Computed values

We ran PBEsol ΔSCF on r2SCAN+rVV10 geometries on a surface Si atom (bonded to 2 Co and Si, and to O of the adsorbate; 0.1 Å above the adsorbate-free surface's top heavy atom) beside adsorbed atomic O on clean CoSi2(111) surface with Si–Co–Si trilayer termination (0.91 nm⁻² coverage) (remark: its lab check passed, but had no case like this; a bond of the surface opens) and found that its BE(Si 2p3/2) relative to the Fermi edge with single-line experimental calibration is 99.51 eV and its Si 2p3/2 binding energy shift relative to the substrate peak is -0.07 eV. When Al on Ga's site in zinc-blende GaSb in F-43m is calculated with r2SCAN+rVV10, the Q_Bader(Al), q = 0 is 1.84 e. We ran HSE06 hybrid DFT on the point defect Mn_{Si} in silicon (charge -1, spin 2, about Cs symmetry, nucleus: Si with 4 Si at 2.32 to 2.36 Å, 3.92 Å from the atom with the most spin, mean of 2 alike) (remark: may be spin-contaminated; the isotropic part lacks core polarization) and found that its ²⁹Si principal hyperfine coupling constant (smallest in magnitude) is -4.33 MHz, its ²⁹Si A-tensor principal component of second-largest magnitude is -4.43 MHz and its largest-magnitude principal component of A(²⁹Si) is -6.10 MHz. When CH3NH adsorbed on Si/Ti-terminated C54-TiSi2(131) (axes a < b < c) is calculated with r2SCAN+rVV10//rev-vdW-DF2 (remark: the same calculation in rev-vdW-DF2 missed its lab check), the ΔE_form with CH4, NH3 and H2 gases as the energy reference is -0.18 eV. We ran ωB97M-V//ωB97X-D3(BJ) on gaseous Au(OH) (name: hydroxogold) (remark: not checked against measurements) and found that its ionisation energy (vertical) is 9.80 eV, its IE_ad is 9.74 eV, its vertical electron affinity is 1.42 eV, its adiabatic EA is 1.54 eV and its vertical electron detachment energy of the anion is 1.72 eV. When bis(ethylcyclopentadienyl)ruthenium adsorbed on a full inhibitor layer of 1,3-diisopropylimidazol-2-ylidene (bound by IiPr + H* → C9H17N2*; 0.7 per nm²) on amorphous SiO2 with 4.1 OH/nm² (1.45 nm² surface unit cell) is calculated with r2SCAN+rVV10 (remark: not checked against measurements; one patch of a glass that a learned potential made; the slab has a lower form), the adsorption energy for molecular (undissociated) adsorption, negative if favorable is -0.92 eV. We ran transition-state theory on rev-vdW-DF2//r2SCAN+rVV10 on MoOCl4 adsorbed on a full inhibitor layer of (dimethylamino)trimethylsilane (bound by SiMe3(NMe2) + H* → SiC3H9* + C2H7N; 2.7 per nm²) on amorphous Al2O3 with 7.2 OH/nm² (cell footprint 1.11 nm², gas pressure set to 10 Pa) (remark: not checked against measurements; one patch of a glass that a learned potential made; the slab has a lower form; with estimated vibrations) and found that its log10 of the equilibrium fractional coverage by the intact molecule at 400 °C, ignoring reactions is -9.0. We ran LAK on r2SCAN geometries on Ge:Al (Fd-3m, 3.12 at.% substitutional, N_Al = 1.4×10²¹ cm⁻³) (neutral dopants in a periodic supercell, undoped r2SCAN lattice parameters, without SOC, CBM taken at L) (remark: not checked against measurements) and found that its dopant-induced shift of the lowest CBM sublevel is 0.061 eV, its unfolded spectral weight of the lowest component of the split conduction band minimum is 74 %, its doping-induced shift of the second-lowest level of the split conduction band edge is 0.392 eV and its spectral weight of the second-lowest sublevel of the split CBM is 19 %. We ran r2SCAN on HSE06 geometries on the H_{i}–H_{i} complex in magnesium oxide (charge +1, spin 1/2, about D2h symmetry) (remark: this charge is never the stable one) and found that its net unpaired spin on all hydrogen atoms combined is 0.40 electrons, its net unpaired spin on all magnesium atoms combined is 0.06 electrons and its net unpaired spin on all oxygen atoms combined is 0.53 electrons. When the aqueous cleavage of the Ga-P bond of Ga(OH)2(H2O)-PH2 (a cluster model of GaP) by OH⁻ (no further explicit waters, etchant at 1 mol/L, hydrolysis) is calculated with r2SCAN-D4/SMD//B3LYP-D4 (remark: this method missed its lab check; the change with temperature is unreliable; the metal has fewer neighbors than in many solids, so may react far more easily than its film; the metal may hold too few waters; with so few waters the separated reactants lie too high, so the etchant seems too reactive; ωB97M-V's barriers on metals are below measured ones), the decadic logarithm of the Eyring–Polanyi rate per bond in s⁻¹ at 80 °C with etchant at 1 mol dm⁻³ is -1.1. When the reaction Mo(PhEt)2 → C16H19Mo* + H* (by C-H scission; Mo(PhEt)2 = bis(ethylbenzene)molybdenum) at a full inhibitor layer of trimethoxy(propyl)silane (bound by Si(nPr)(OMe)3 → SiC5H13O2* + CH2O* + ½ H2; 2.0 per nm²) on clean W(110) (cell footprint 1.48 nm², gas pressure set to 10 Pa) is calculated with transition-state theory on rev-vdW-DF2//r2SCAN+rVV10 (remark: not checked against measurements; assumes that the H is carried off; the inhibitors move aside, over an unknown barrier; with estimated vibrations), the base-10 logarithm of the per-site net rate in s⁻¹ at 150 °C, assuming no competing reactions is -19.0, the base-10 logarithm of the per-site net rate in s⁻¹ at 250 °C, assuming no competing reactions is -16.0 and the base-10 logarithm of the per-site net rate in s⁻¹ at 350 °C, assuming no competing reactions is -13.9. We ran CCSD(T)//ωB97X-D3(BJ) on the dissociative attachment process e + SiHF2Cl → F + SiHFCl⁻ in the gas phase (remark: not checked against measurements) and found that its thermodynamic threshold (T = 0 K) is 4.83 eV. When Si-O bond breaking by H3PO4(aq) in SiO2 modeled as a Si(OSiH3)3-OH cluster (extra explicit waters: 3, etchant: 1 M, mechanism: associative) is calculated with LC-ωPBE-D3(BJ)/SMD//B3LYP-D4 (remark: this method missed its lab check), the Gibbs energy ΔG of the post-reactive complex relative to the reactants at infinite separation (25 °C) is 10.2 kJ mol⁻¹. When an O atom (bonded to 2 In and 2 Zn; to 3 In and 2 Zn without the defect; 3.99 Å from the defect) at interstitial H (charge +1; as a hydroxyl; nearest metals Zn at 2.4 Å, Zn at 2.4 Å, Zn at 2.4 Å, In at 2.5 Å and In at 2.7 Å) in amorphous indium-zinc oxide (1:3 In:Zn) is calculated with r2SCAN meta-GGA (remark: such values missed their lab check; a learned potential made the glass; the sign means little, as η is near 1), the C_Q (e²qQ/h) of ¹⁷O is 1.23 MHz and the electric-field-gradient (EFG) asymmetry η is 0.91. When an In atom (bonded to 5 O; 3.93 Å from the defect) at an O vacancy holding one H (charge +1; as H on metal; the missing O was bonded to 4 In; nearest metals In at 2.0 Å, In at 2.1 Å, In at 2.2 Å, In at 2.8 Å and In at 3.7 Å) in amorphous phase of In-Ga-Zn-O with 4:1:1 cation stoichiometry is calculated with LAK on r2SCAN geometries (remark: such values missed their lab check, which had only other elements; a learned potential made the glass), the ¹¹⁵In C_Q is 159 MHz. When gaseous SePh2 is calculated with PBE0-D3(BJ), the coordination bond length Se-C, central atom to ligand is 1.911 angstrom, the q(Se) of the central atom, IAO is 0.21 e and the q(Se) of the central atom from Bader analysis is 0.28 e. When Cl2 adsorbed on bare Al(111) (coverage 0.91 per nm², reacted: split into 2 × Cl (on Al), 1 Cl-Cl bond opened) is calculated with RPBE, the min. d(Cl–Al), adsorbate Cl to surface Al is 2.20 angstrom. When Si-site vanadium in 4H-silicon carbide (4H, Si(k) site, q = +1, free-carrier scattering neglected, directionally averaged) is calculated with PBEsol (partly with r2SCAN force constants) + T-matrix and Boltzmann transport (remark: the same calculation in r2SCAN missed its lab check on dopants that give free carriers; the defect's scattering is probably a little low; from a small supercell, whose images affect the defect strongly), the defect density required to reduce the lattice thermal conductivity by 10% at room temperature is 8.1e+18 per cm³ and the defect density required to reduce the lattice thermal conductivity by 50% at room temperature is 1.4e+20 per cm³. We ran LC-ωPBE-D3(BJ)/SMD//B3LYP-D4 on the aqueous cleavage of the Si-N bond of Si(OPO(OH)2)(OH)2-NHSiH3 (a cluster model of nitride in phosphoric acid) by water (associative route in pure H₂O, 3 explicit waters in addition to the reactants) (remark: this method missed its lab check) and found that its Gibbs free energy of the reactant complex relative to the separated reactants at 25 °C is -26.6 kJ mol⁻¹, its ΔG‡(TS1) vs. separated reactants (Si–O formation, 25 °C) is 8.7 kJ mol⁻¹, its ΔG(INT1, adduct) at 25 °C relative to separated reactants is 1.0 kJ mol⁻¹, its Gibbs free energy of the second intermediate (adduct) relative to the separated reactants at 25 °C is -30.4 kJ mol⁻¹, its Gibbs free energy of TS3 (Si-N bond cleavage) relative to the separated reactants at 25 °C is -7.3 kJ mol⁻¹ and its Gibbs energy ΔG of the post-reactive complex relative to the reactants at infinite separation (25 °C) is -62.4 kJ mol⁻¹. We ran r2SCAN meta-GGA on the V_{O}–V_{O} complex in rhombohedral lanthanum aluminate (ground-state configuration in each charge state) (remark: rough, as the host's stress is far from linear; a doubtful electronic state; its two charges lie on unlike sites or axes; not checked against measurements) and found that its pressure coefficient of the energy separation from the VBM up to the (+2/+1) level is -6 meV/GPa and its pressure coefficient of EC − ε(+2/+1) is 0 meV/GPa. When K adatom on a free-standing 1T-TiS2 monolayer containing a single top-layer S vacancy is calculated with RPBE on r2SCAN+rVV10 geometries (remark: the same calculation in r2SCAN+rVV10 missed its lab check), the maximum binding energy over all sites, relative to the free atom (positive = bound) is 2.79 eV, the energy of the transition state for crossing the sheet, with the free atom as zero is 1.82 eV, the ΔE at the most stable site, relative to an adatom on the defect-free sheet is 0.10 eV and the relative energy of the pass-through transition state (zero: adatom on pristine sheet) is 4.70 eV. When an O atom (bonded to 1 In, 1 Ga and 1 Zn; 3.32 Å from the defect) at interstitial H (charge -1; as H on metal; nearest metals In at 1.9 Å, In at 2.0 Å, In at 3.6 Å, In at 3.7 Å and In at 3.7 Å) in a-InGaZnO4 at a low density of 5.53 g/cm³ is calculated with HSE06 on r2SCAN geometries (remark: such values missed their lab check; a learned potential made the glass; usually not the lowest form at this charge), the C_Q (e²qQ/h) of ¹⁷O is -5.62 MHz. When solid Ti(C7H7)(C5H4Me) (C7H7 has SMILES C1=CC=C[CH-]C=C1) (molecular crystal, space group P21/c, 4 formula units per primitive cell, hypothetical packing copied from the Zr analogue) is calculated with r2SCAN+rVV10//rev-vdW-DF2 (remark: the same calculation in rev-vdW-DF2 missed its lab check on differences between like compounds; melting and decomposition are ignored; a very soft mode may overstate the entropy and pressure), the log10 of the vapor pressure in Pa at 25 °C is -2.3, the log10 of the vapor pressure in Pa at 50 °C is -1.0, the log10 of the vapor pressure in Pa at 100 °C is 1.2, the log10 of the vapor pressure in Pa at 150 °C is 2.9 and the temperature for a sublimation pressure of 1 Torr is 399 K. When CH3C(CH2)N* on NiSi(010) (Ni/Si termination, cell with b < a < c) is calculated with rev-vdW-DF2, the net Bader charge of the adsorbate is -1.48 e, the Δφ on adsorption at 1.16 nm² per adsorbate is -0.72 eV and the highest adsorbate normal-mode frequency (harmonic approximation) is 3033 1/cm.